DFT-r2SCAN gives a tetragonal Mg-Zr-Cu compound Mg2ZrCu(001) slab (I4/mmm, #139) a surface formation energy of 1.20 J/m². r2SCAN+rVV10 gives TlGaSe2 (I4/mcm) a shear elastic modulus of 18 GPa and an E-modulus of 46 GPa. Boltzmann equation in the hybrid HSE06 predicts that monoclinic Gd2Cl3 (gadolinium chloride) (C2/m, #12) (temperature: 300) has an average phonon broadening relative to mode frequency at 300 K from the BTE with the HSE06 hybrid functional of 1.48 % and a proportion of lattice thermal conductivity due to interband phonon tunnelling at 300 K (Boltzmann transport, HSE06) of 3.25 %. DFT-r2SCAN predicts that monoclinic In2Ga4O9 (indium gallium oxide) (C2/m, #12) has a calculated density of 6.15 g cm⁻³, a formation energy ΔEcp relative to the most competing phases of 9 meV per atom and a cohesive energy per atom of 4.75 eV/atom.